DFT results

At the DFT-r2SCAN level, TiSi (Cmmm) (+1.5% biaxial strain parallel to (001)) shows a volume per atom of 15 Å^3/atom. At the DFT-PBE level, V2O5 (I4/mmm) (at 5 GPa) shows a unit-cell parameter a of 4.954 angstrom, a length of lattice vector c of 8.584 angstrom, a crystal density of 2.867 g cm⁻³, an average nearest-neighbor distance ⟨dNN⟩ of 1.772 angstrom and an average distance from the V site to its 5 nearest neighbors of 1.786 angstrom. When V2O5 (orthorhombic, Pmmn) at ambient pressure is measured, the density is 3.35 g/cm³.